Simulation summary

a-InGaO (In:Ga = 2:1), In atom (bonded to 6 O; 2.58 Å from the defect) at interstitial H (charge -1; as a hydroxyl; nearest metals In at 2.4 Å, In at 2.6 Å, In at 2.7 Å, In at 2.8 Å and Ga at 3.1 Å); r2SCAN (remark: not checked against measurements; a learned potential made the glass; metals trap two of the electrons, and in HSE06 such forms are almost never as stable as charge +1; without the cell's charged background, about 0.2 eV higher per unit of positive charge; with the core hole its sign may differ); In 1s XPS binding energy shift (initial-state approximation) referenced to the mean of all In sites in the defect-free film 0.48 eV; initial-state contribution to the In 1s binding energy shift, referenced to the same atom with no defect present 0.50 eV
amorphous InGaZnO₄ (a-InGaZnO₄), In atom (bonded to 6 O; 2.74 Å from the defect) at interstitial H (charge -1; as a hydroxyl; nearest metals In at 2.6 Å, Zn at 2.6 Å, Ga at 2.7 Å, In at 2.7 Å and In at 2.7 Å); r2SCAN (remark: not checked against measurements; a learned potential made the glass; metals trap two of the electrons, and in HSE06 such forms are almost never as stable as charge +1; without the cell's charged background, about 0.2 eV higher per unit of positive charge; with the core hole its sign may differ); In 1s XPS binding energy shift (initial-state approximation) referenced to the mean of all In sites in the defect-free film -0.11 eV; initial-state contribution to the In 1s binding energy shift, referenced to the same atom with no defect present 0.18 eV
a-InZnO (In:Zn = 1:2), In atom (with a share of the trapped electrons; neighbours O at 2.14, 2.15 and 2.17 Å; nearest metal Zn at 2.63 Å; 1.3 Å from the defect) at an O vacancy (charge 0; the missing O was bonded to 1 In and 3 Zn; nearest metals In at 1.3 Å, Zn at 1.7 Å, Zn at 2.4 Å, Zn at 2.6 Å and Zn at 3.5 Å); r2SCAN (remark: not checked against measurements; a learned potential made the glass; with the core hole its sign may differ); In 1s XPS binding energy shift (initial-state approximation) referenced to the mean of all In sites in the defect-free film 0.72 eV; initial-state contribution to the In 1s binding energy shift, referenced to the same atom with no defect present 0.63 eV
amorphous InGaZnO_x (In/Ga/Zn molar ratio 4/1/1), In atom (bonded to 6 O; to 5 O without the defect; 3.96 Å from the defect) at an O vacancy holding one H (charge -1; as H on metal; the missing O was bonded to 4 In; nearest metals In at 1.8 Å, In at 2.0 Å, In at 2.6 Å, In at 2.8 Å and In at 3.4 Å); r2SCAN (remark: not checked against measurements; a learned potential made the glass; it may ionize in a larger cell; metals trap two of the electrons, and in HSE06 such forms are almost never as stable as charge +1; without the cell's charged background, about 0.2 eV higher per unit of positive charge; with the core hole its sign may differ); In 1s XPS binding energy shift (initial-state approximation) referenced to the mean of all In sites in the defect-free film 0.24 eV; initial-state contribution to the In 1s binding energy shift, referenced to the same atom with no defect present 0.51 eV
amorphous InGaZnO_x (In/Ga/Zn molar ratio 3/1/2), In atom (bonded to 5 O; 3.56 Å from the defect) at interstitial H (charge -1; as H on metal; nearest metals Zn at 1.6 Å, Zn at 1.7 Å, Ga at 3.1 Å, In at 3.3 Å and In at 3.3 Å); r2SCAN (remark: not checked against measurements; a learned potential made the glass; usually not the lowest form at this charge; without the cell's charged background, about 0.2 eV higher per unit of positive charge; with the core hole its sign may differ); In 1s XPS binding energy shift (initial-state approximation) referenced to the mean of all In sites in the defect-free film 0.00 eV; initial-state contribution to the In 1s binding energy shift, referenced to the same atom with no defect present -0.35 eV
a-InZnO (In:Zn = 1:1), In atom (bonded to 5 O; 2.60 Å from the defect) at an O vacancy holding two H (charge +2; as one H on metal and a hydroxyl; the missing O was bonded to 3 In and 1 Zn; nearest metals Zn at 1.9 Å, In at 2.2 Å, In at 2.2 Å, In at 2.7 Å and Zn at 3.3 Å); r2SCAN (remark: not checked against measurements; a learned potential made the glass; the structure isn't a minimum in HSE06; without the cell's charged background, about 0.2 eV higher per unit of positive charge; with the core hole its sign may differ); In 1s XPS binding energy shift (initial-state approximation) referenced to the mean of all In sites in the defect-free film 0.45 eV; initial-state contribution to the In 1s binding energy shift, referenced to the same atom with no defect present 0.13 eV
amorphous InGaZnO_x (In/Ga/Zn molar ratio 10/1/1), In atom (neighbours O at 2.08, 2.10, 2.19, 2.19 and 2.20 Å; nearest metal Ga at 3.08 Å; 1.92 Å from the defect) at an O vacancy (charge +2; the missing O was bonded to 3 In; nearest metals In at 1.9 Å, In at 2.2 Å, In at 2.6 Å, In at 3.5 Å and In at 3.7 Å); r2SCAN (remark: not checked against measurements; a learned potential made the glass; the structure isn't a minimum in HSE06; includes a lasting rearrangement of the glass; without the cell's charged background, about 0.2 eV higher per unit of positive charge; with the core hole its sign may differ); In 1s XPS binding energy shift (initial-state approximation) referenced to the mean of all In sites in the defect-free film 0.27 eV; initial-state contribution to the In 1s binding energy shift, referenced to the same atom with no defect present 0.89 eV
a-InGaO (In:Ga = 1:1), In atom (with a share of the trapped electrons; neighbours O at 2.14, 2.17, 2.20 and 2.32 Å; nearest metal In at 3.04 Å; 5.16 Å from the defect) at interstitial H (charge -1; as a hydroxyl; nearest metals In at 2.4 Å, Ga at 2.5 Å, In at 2.5 Å, In at 2.7 Å and Ga at 3.0 Å); r2SCAN (remark: not checked against measurements; a learned potential made the glass; metals trap two of the electrons, and in HSE06 such forms are almost never as stable as charge +1; includes a lasting rearrangement of the glass; without the cell's charged background, about 0.2 eV higher per unit of positive charge; with the core hole its sign may differ); In 1s XPS binding energy shift (initial-state approximation) referenced to the mean of all In sites in the defect-free film 0.05 eV; initial-state contribution to the In 1s binding energy shift, referenced to the same atom with no defect present 0.53 eV
amorphous In-Ga-Zn oxide (In:Ga:Zn = 1:1:4), In atom (with a share of the trapped electrons; neighbours O at 2.10, 2.33 and 2.34 Å; nearest metal Zn at 3.21 Å; 2.38 Å from the defect) at interstitial H (charge -1; as a hydroxyl; nearest metals In at 2.4 Å, Zn at 2.5 Å, In at 2.6 Å, Zn at 2.6 Å and Ga at 3.5 Å); r2SCAN (remark: not checked against measurements; a learned potential made the glass; it may ionize in a larger cell; metals trap two of the electrons, and in HSE06 such forms are almost never as stable as charge +1; without the cell's charged background, about 0.2 eV higher per unit of positive charge; with the core hole its sign may differ); In 1s XPS binding energy shift (initial-state approximation) referenced to the mean of all In sites in the defect-free film 0.06 eV; initial-state contribution to the In 1s binding energy shift, referenced to the same atom with no defect present -0.32 eV
amorphous In2O3, In atom (bonded to 6 O; to 5 O without the defect; 2.52 Å from the defect) at interstitial H (charge +1; as a hydroxyl; nearest metals In at 2.5 Å, In at 2.6 Å, In at 2.7 Å, In at 2.8 Å and In at 3.0 Å); r2SCAN (remark: not checked against measurements; a learned potential made the glass; without the cell's charged background, about 0.2 eV higher per unit of positive charge; with the core hole its sign may differ); In 1s XPS binding energy shift (initial-state approximation) referenced to the mean of all In sites in the defect-free film -0.08 eV; initial-state contribution to the In 1s binding energy shift, referenced to the same atom with no defect present 0.25 eV
amorphous InGaZnO_x (In/Ga/Zn molar ratio 2/1/1), In atom (bonded to 5 O; 3.27 Å from the defect) at interstitial H (charge -1; as H on metal; nearest metals Zn at 1.7 Å, In at 2.0 Å, Ga at 2.7 Å, In at 3.2 Å and In at 3.3 Å); r2SCAN (remark: not checked against measurements; a learned potential made the glass; usually not the lowest form at this charge; without the cell's charged background, about 0.2 eV higher per unit of positive charge; with the core hole its sign may differ); In 1s XPS binding energy shift (initial-state approximation) referenced to the mean of all In sites in the defect-free film 0.23 eV; initial-state contribution to the In 1s binding energy shift, referenced to the same atom with no defect present -0.07 eV
amorphous In-Ga-Zn oxide (In:Ga:Zn = 3:1:1), In atom (with a share of the trapped electrons; neighbours O at 2.13, 2.14, 2.34 and 2.39 Å; nearest metal Ga at 2.68 Å; 1.66 Å from the defect) at an O vacancy (charge 0; the missing O was bonded to 1 In and 2 Ga; nearest metals Ga at 1.6 Å, In at 1.7 Å, Ga at 2.4 Å, Zn at 2.6 Å and In at 3.4 Å); r2SCAN (remark: not checked against measurements; a learned potential made the glass; with the core hole its sign may differ); In 1s XPS binding energy shift (initial-state approximation) referenced to the mean of all In sites in the defect-free film 0.26 eV; initial-state contribution to the In 1s binding energy shift, referenced to the same atom with no defect present 0.36 eV
amorphous In-Ga oxide (In:Ga = 3:1), In atom (bonded to 6 O; 3.57 Å from the defect) at interstitial H (charge -1; as H on metal; nearest metals In at 1.9 Å, In at 2.0 Å, Ga at 3.0 Å, In at 3.1 Å and In at 3.4 Å); r2SCAN (remark: not checked against measurements; a learned potential made the glass; usually not the lowest form at this charge; includes a lasting rearrangement of the glass; without the cell's charged background, about 0.2 eV higher per unit of positive charge; with the core hole its sign may differ); In 1s XPS binding energy shift (initial-state approximation) referenced to the mean of all In sites in the defect-free film -0.14 eV; initial-state contribution to the In 1s binding energy shift, referenced to the same atom with no defect present 0.19 eV
amorphous InGaZnO_x (In/Ga/Zn molar ratio 2/2/1), In atom (bonded to 6 O; 2.79 Å from the defect) at interstitial H (charge -1; as H on metal; nearest metals In at 1.9 Å, In at 2.0 Å, In at 2.8 Å, In at 3.1 Å and In at 3.4 Å); r2SCAN (remark: not checked against measurements; a learned potential made the glass; usually not the lowest form at this charge; without the cell's charged background, about 0.2 eV higher per unit of positive charge; with the core hole its sign may differ); In 1s XPS binding energy shift (initial-state approximation) referenced to the mean of all In sites in the defect-free film -0.20 eV; initial-state contribution to the In 1s binding energy shift, referenced to the same atom with no defect present 0.23 eV
amorphous InGaZnO_x (In/Ga/Zn molar ratio 2/1/2), In atom (bonded to 5 O; 3.69 Å from the defect) at interstitial H (charge +1; as a hydroxyl; nearest metals Ga at 2.3 Å, Ga at 2.5 Å, Zn at 2.7 Å, Ga at 3.3 Å and In at 3.3 Å); r2SCAN (remark: not checked against measurements; a learned potential made the glass; includes a lasting rearrangement of the glass; without the cell's charged background, about 0.2 eV higher per unit of positive charge; with the core hole its sign may differ); In 1s XPS binding energy shift (initial-state approximation) referenced to the mean of all In sites in the defect-free film -0.20 eV; initial-state contribution to the In 1s binding energy shift, referenced to the same atom with no defect present 0.26 eV
amorphous InGaZnO_x (In/Ga/Zn molar ratio 2/3/1), In atom (bonded to 5 O; to 6 O without the defect; 2.80 Å from the defect) at an O vacancy holding one H (charge -1; as H on metal; the missing O was bonded to 1 In, 2 Ga and 1 Zn; nearest metals Zn at 1.5 Å, Ga at 1.8 Å, Ga at 2.1 Å, Zn at 2.6 Å and In at 3.6 Å); r2SCAN (remark: not checked against measurements; a learned potential made the glass; metals trap two of the electrons, and in HSE06 such forms are almost never as stable as charge +1; without the cell's charged background, about 0.2 eV higher per unit of positive charge; with the core hole its sign may differ); In 1s XPS binding energy shift (initial-state approximation) referenced to the mean of all In sites in the defect-free film 0.01 eV; initial-state contribution to the In 1s binding energy shift, referenced to the same atom with no defect present 0.05 eV